{"formula": "Ru(dmpd)2* → Ru(CH3C(CH)CHC(CH2)CH3)(dmpd)* + H* on Ru(0001) with 3.8 NH nm⁻² preadsorbed", "case": "1.59 nm² cell, dmpd: 2,4-dimethylpentadienyl", "xc": "harmonic transition-state theory on rev-vdW-DF2", "remark": "this method missed its lab check on clean surfaces' barriers; may be too fast, as any rise to the separated fragments isn't counted", "log₁₀ of the forward rate constant kf (s⁻¹) at 200 °C": 13.0, "log₁₀ of the forward rate constant kf (s⁻¹) at 300 °C": 13.1, "log₁₀ of the forward rate constant kf (s⁻¹) at 400 °C": 13.1}
{"formula": "reaction Rh(Me-amd)(CO)2* → Rh(Me-amd)(CO)* + CO* on Rh(111) precovered with 23.5 B per nm²", "case": "1.57 nm² cell, Me-amd: N,N'-dimethylacetamidinate", "xc": "harmonic transition-state theory on r²SCAN+rVV10//rev-vdW-DF2", "remark": "the same calculation in rev-vdW-DF2 missed its lab check on clean surfaces' barriers; the surface itself rearranges; an adsorbed state may be short-lived; the layer has a lower arrangement that the search missed; the search may have missed a lower arrangement of the layer; the slab's lower magnetic state isn't used; may be too fast, as any rise to the separated fragments isn't counted", "log₁₀ of the forward rate constant kf (s⁻¹) at 200 °C": 2.2, "log₁₀ of the forward rate constant kf (s⁻¹) at 300 °C": 4.7, "log₁₀ of the forward rate constant kf (s⁻¹) at 400 °C": 6.5}
{"formula": "formation of IrH(PF3)3* and PF3* from IrH(PF3)4* on iridium (111) precovered with NH at an areal density of 5.6 × 10¹⁴ cm⁻²", "case": "supercell area of 1.61 nm²", "xc": "harmonic transition-state theory on r²SCAN+rVV10//rev-vdW-DF2", "remark": "the same calculation in rev-vdW-DF2 missed its lab check on clean surfaces' barriers; the layer has a lower arrangement that the search missed; the barrier may be too high, as the path starts above the reactants' lowest state; the layer rearranges into a higher form than its reference, and a lower one may exist; the search may have missed a lower arrangement of the layer; a lower path, on which other bonds change too, may exist; only an estimate, as no saddle converged; may be too fast, as any rise to the separated fragments isn't counted", "log₁₀ of the forward rate constant kf (s⁻¹) at 200 °C": 7.0, "log₁₀ of the forward rate constant kf (s⁻¹) at 300 °C": 7.7, "log₁₀ of the forward rate constant kf (s⁻¹) at 400 °C": 8.2, "log10(reaction probability per collision from the gas) at 300 °C, site blocking by the layer ignored": -1.7}
{"formula": "reaction Mo(PhEt)2* → Mo(PhEt)* + PhEt* on Mo(321) precovered with 0.6 PhEt per nm²", "case": "1.67 nm² cell, PhEt: ethylbenzene", "xc": "harmonic transition-state theory on optB88-vdW//rev-vdW-DF2", "remark": "the same calculation in rev-vdW-DF2 missed its lab check on clean surfaces' barriers; an adsorbate's ring lies on the surface, and has nearly left its metal; may be too fast, as any rise to the separated fragments isn't counted", "log₁₀ of the forward rate constant kf (s⁻¹) at 200 °C": 9.4, "log₁₀ of the forward rate constant kf (s⁻¹) at 300 °C": 10.1, "log₁₀ of the forward rate constant kf (s⁻¹) at 400 °C": 10.5}